Calculated properties

At the GGA-PBE level, Mg2C2O3S3 in C2 shows a computed widest DOS gap near the Fermi level E_F of 2.495 eV and a computed HOMO-LUMO gap of 2.495 eV. According to GGA-PBEsol, the (101) surface plane of strontium cobalt phosphide SrCo₂P₂ in No. 139 (7.1-Å-thick slab) has a WF of 4.23 eV. At the GGA-PBE level, defect chalcopyrite CdIn2Se4 in I-4 shows a heat of formation of -0.58 eV per atom. At the optB88-vdW level, intermetallic Re₃Ni(0001) in No. 194 (6.6-Å-thick slab) shows a DOS within ~0.2 eV of E_F of 1.004 states/eV per atom. According to GGA-PBEsol, zinc-blende GaN in F-43m has a Γ-point frequency of the computational cell's topmost phonon branch of 668.2 cm^-1. At the HSE06@PBE level, the (010) surface of HfZrO4 in Pc (5.0 Å film) shows an ionization potential (IP) of 8.40 eV. At the LDA level, ZnCdHg2S3Se in Pmm2 shows a VRH shear modulus G of 19.38 GPa, a Hill Young's modulus E_H of 52.99 GPa, a Γ-point frequency of the computational cell's topmost phonon branch of 313.0 cm^-1, a Hill-averaged Poisson ratio of 0.367, a longitudinal wave velocity of the polycrystalline aggregate of 3.739 km/s and an isotropic aggregate V_S of 1.712 km/s. At the GGA-PBE level, the (100) surface plane of yttrium aluminum tin germanide Y₂AlSnGe₂ in No. 12 (5.2-Å-thick slab) shows a mean nearest-neighbor separation of 2.945 Å, a distance between the top and bottom atomic planes of the slab of 3.108 Å and a smallest interatomic separation of 2.921 Å. According to vdW-DF-cx, F substituting for O (site 2 of 3) in Ta2O5 in Pmmn (10% F) (remark: doubtful) has a total magnetization of the cell of 0.052 Bohr magnetons and a maximum site-projected spin moment of 0.029 Bohr magnetons. According to PBE+D3(BJ), S substituting for F in wurtzite LiF in P63mc (1 in 18) (remark: doubtful: it includes the strain energy of another functional's geometry) has a substitutional energy of 6.20 eV. At the PET-OMat-S+D3(BJ) (machine-learned potential) level, Ga₂TeSe in No. 156 shows a VRH shear modulus G of 17.80 GPa, a Hill Young's modulus E_H of 44.20 GPa, a c11 of 78.63 GPa, a c12 of 21.80 GPa, a c13 of 9.98 GPa and a c33 of 36.90 GPa. At the SevenNet-l3i5 (machine-learned potential) level, YLuSiGeO₇ in No. 1 shows a heat of formation of -2.93 eV per atom. According to GGA-PBEsol, the (001) surface of Zr2TaC3 in I4/mmm (6.9 Å film) has a DOS within ~0.2 eV of E_F of 0.290 states/eV per atom. At the r²SCAN level, the (100) surface of CuGaO2 in Pna21 (8.0 Å film) shows a CBM depth below vacuum of 4.68 eV. At the LDA level, Zr₂CN(101̄0) in No. 166 (5.6-Å-thick slab) (remark: doubtful: it includes the strain energy of another functional's geometry) shows a surface energy of 3.59 J/m2. According to GGA-PBEsol, Al6Ga2P7N in Cm (remark: doubtful: it includes the strain energy of another functional's geometry) has a heat of formation of -0.55 eV per atom. At the LDA level, In substituting for Hf in HfTe2 in P-3m1 (1 in 9) shows a DOS within ~0.4 eV of E_F of 0.327 states/eV per atom. According to HSE06@PBE, the (100) surface plane of zirconium oxide ZrO₂ in No. 137 (9.1-Å-thick slab) has a computed band gap of 4.74 eV. When bulk ZrO2 (tetragonal, P42/nmc) is measured, the band gap is 5.8 eV. At the GGA-PBEsol level, antimony substituting for tellurium (Sb(Te)) in W₂Se₃Te in No. 156 (1 out of 4) (remark: doubtful: it includes the strain energy of another functional's geometry) shows a substitutional energy of 1.10 eV. According to PBE+D3(BJ), the (010) surface of GaAl2PAs2 in Imm2 (12.0 Å film) has an ionization potential (IP) of 5.34 eV. According to GGA-PBEsol, the indium gallium scandium nitride In₂Ga₃Sc₃N₈ in No. 6 has a volume per atom of 13.4 Å³ per atom. According to r²SCAN, K3MgCd2F9 in P-3m1 (remark: doubtful) has a direction-averaged hole mass m_h (harmonic mean) of 2.141 m_0. According to HSEsol, wurtzite BP(112̄0) (9.5-Å-thick slab) has a computed band gap of 1.86 eV. In experiments on bulk BP (zincblende, F-43m), the band gap is 2.1 eV (300 K). At the SevenNet-l3i5 (machine-learned potential) level, the cesium lead tin bromide Cs₂PbSnBr₆ in No. 123 shows a heat of formation of -1.36 eV per atom.